Simulation summary

Co2Ni5Sn [I4/mmm], at 2.5 GPa | DFT-HSE06 | magnetic moment 0.89 μB per atom
Co5Ru3 [Cmmm] | DFT (LDA) | magnetic moment 0.57 μB per atom
MnWC2 [P63/mmc], on the lattice of MnWN2 | DFT-PBEsol (remark: doubtful) | magnetic moment 0.09 μB per atom
Ag3CoNi2Pt6 [Pm] | DFT-r2SCAN | magnetic moment 0.47 μB per atom
MnCrP2 [P63/mmc] | r2SCAN-L | magnetic moment 0.46 μB per atom
Ba2LuO6Ru [Fm-3m], started as P-1 | SOGGA (remark: not the ground state; doubtful: differences from other cells or methods may come from unequal k-meshes, smearings or other settings) | magnetic moment 0.29 μB per atom
TaIrCo4 [F-43m] | mBEEF | magnetic moment 1.15 μB per atom
Li2MnSe4Si [I-42m], +2.25% biaxial strain in the (001) plane | DFT-PBEsol | magnetic moment 0.62 μB per atom
Al2B2Cr3 [Cmmm], +2% biaxial strain in the (001) plane, other dimensions held | DFT-PBEsol (remark: not the ground state) | magnetic moment 0.39 μB per atom
AuCo4Ga5 [P4/mmm] | LAK | magnetic moment 0.26 μB per atom
CoFe3Mn2 [Cmmm] | PBEsol+SOC | magnetic moment 0.14 μB per atom
C2N3Si2V3 [R3m] | DFT (LDA) | magnetic moment 0.05 μB per atom
VTe2 [R3m], at 0.5 GPa | HSE06+D3(BJ) | magnetic moment 0.33 μB per atom
AgCrTe2 [Cm] | rMS-RPBEl (remark: not the ground state) | magnetic moment 0.00 μB per atom
LaMn2NSn2 [Cmmm] | DFT-PBEsol | magnetic moment 0.00 μB per atom
SrEu4Ag5 [P4/mmm], on the lattice of SrCa4Ag5 | DFT-r2SCAN | magnetic moment 2.94 μB per atom
BCeIr3 [Pm-3m] | DFT (LDA) | magnetic moment 0.00 μB per atom
Br3CoCs [Pm-3m] | HSE12 (remark: not the ground state) | magnetic moment 0.60 μB per atom
L12 Fe3Pt [Pm-3m] | LAK | magnetic moment 2.35 μB per atom; vs measured: saturation moment per atom = 2.2 μB (Cu3Au (L1_2) type, ordered, extrapolated to 0 K, magnetization)
CaFeO6Te [P312], spins 120° spiral | DFT-PBEsol | magnetic moment 0.00 μB per atom
OsPd8 [I4/mmm] | MS1 | magnetic moment 0.20 μB per atom
Al2Co4TaW [P4/mmm] | WC | magnetic moment 0.48 μB per atom
Al2CoO8S [Cmmm], +1.6% biaxial strain in the (001) plane, other dimensions held | DFT-r2SCAN | magnetic moment 0.08 μB per atom
RuPt6Ni [P4/mmm], on the lattice of RuIr6Ni | DFT-r2SCAN (remark: doubtful) | magnetic moment 0.40 μB per atom
BiCoSbSn [Pm] | DFT (LDA) | magnetic moment 0.24 μB per atom
Mn2P2O7 [P21/c] | PBEsol+SOC | magnetic moment 0.91 μB per atom
CoSn [Pm-3m], on the lattice of CoAl | DFT-r2SCAN (remark: doubtful) | magnetic moment 0.15 μB per atom
KGeVCl6 [C2], spins 90° spiral | LDA+U | magnetic moment 0.00 μB per atom
O [P42/mnm], at 2 GPa | r2SCAN+D4 | magnetic moment 1.00 μB per atom
MnBr2Cl [Ama2] | r2SCAN+rVV10 | magnetic moment 1.00 μB per atom
dibarium ferrite [P4/mmm] | DFT-PBEsol (remark: not the ground state) | magnetic moment 0.78 μB per atom
PrNiO2 [P4/mmm] | HSEsol | magnetic moment 0.74 μB per atom